DFT results

formula & space group & theory & DOS at E$_{F}$ [per eV per atom] \\
\hline
Mg$_{4}$PtAg$_{3}$ & No. 123 & DFT (r2SCAN) & 0.28 \\
LaPdGe$_{2}$ & No. 71 & DFT (r2SCAN) & 0.36 \\